With RPBE, we obtain for LiBC5(010) surface (Amm2, No. 38) (3.8 Å film) (remark: doubtful: it includes the strain energy of another functional's geometry) a surface formation energy of 3.3 J m⁻².
Calculations on a neutral Zn vacancy in wurtzite ZnO (P63mc) (36-atom cell) with DFT (PBE) (remark: doubtful: the moment doesn't fit the electron count, so bands are partly filled on this k-mesh) yield a M_tot per cell of 1.827 Bohr magnetons and a largest atomic spin magnetic moment of 0.212 Bohr magnetons.
With optB88-vdW, we obtain for a neutral magnesium monovacancy in MgAl2S4 (Pnma, No. 62) (28-atom cell) (remark: doubtful: the moment doesn't fit the electron count, so bands are partly filled on this k-mesh) a M_tot per cell of 1.217 Bohr magnetons and a largest atomic spin magnetic moment of 0.303 Bohr magnetons.
With MEAM (force field), we obtain for α-Ti(0001) surface (P63/mmc, No. 194) (18.3 Å film) a surface formation energy of 2.1 J m⁻². Experimentally, Ti (P63/mmc) has a mean surface energy of 1.7 J/m².
Calculations on P2Se3 (C2/m, No. 12) with r2SCAN+D4 yield a heat of formation of 0.0 eV per atom.
Calculations on BiSbTe3 (P21/m) with PBE+D3(BJ) yield an average spacing between adjacent layers of 10.01 Å.
With r2SCAN meta-GGA, we obtain for the neutral fluorine interstitial in ordered Mg0.5Zn0.5O (P4/mmm, No. 123) (32-atom cell) a calculated gap between the highest occupied and lowest unoccupied levels of 1.231 eV.
With DFT (PBEsol), we obtain for a neutral scandium monovacancy (site 1 of 2) in ordered Sc0.6In0.4N (R-3m, No. 166) (30-atom cell) (remark: doubtful: the moment doesn't fit the electron count, so bands are partly filled on this k-mesh) a calculated widest DOS gap near the Fermi level E_F of 1.081 eV and a calculated gap between the highest occupied and lowest unoccupied levels of 0.000 eV.
Calculations on Ta2NbC3(10-10) surface (P-3m1, No. 164) (5.4 Å film) with MACE-MPA-0 (machine-learned potential) yield a surface formation energy of 3.0 J m⁻².
Calculations on AuCuSb2(10-10) surface (P-3m1, No. 164) (11.1 Å film) with DFT (PBE) yield a N(E) within ~0.2 eV of E_F of 0.312 states/eV per atom.
With DFT (PBE), we obtain for BaTiSe2H2 (Pmm2, No. 25) a cell parameter a of 3.707 Å, a b lattice parameter of 3.886 Å and a lattice parameter c of 7.198 Å.
With r2SCAN meta-GGA, we obtain for a neutral bismuth monovacancy (site 2 of 3) in γ-PtBi2 (27-atom cell) an average displacement of first-nearest-neighbor atoms away from the defect site of -0.013 Å and a maximum host-atom displacement Δr_max of 0.219 Å.